DFT results

According to r2SCAN, Cr2 Mo4 O17 Tl1 (P-3m1) has a largest spin moment on one atom of 1.980 μB. At the PBE+U level, Cr4 Hf1 O15 Pb5 (Cmm2) shows a largest spin moment on one atom of 2.890 μB. At the r2SCAN level, Fe3Co3Si2 (R3m) (-4.5% biaxial strain in the (0001) plane) shows a largest spin moment on one atom of 2.907 μB. According to PBEsol+U, Hf2 O8 V1 Zr1 (Cmmm) ((001) biaxial strain, ε = -3.6%) has a largest spin moment on one atom of 0.976 μB.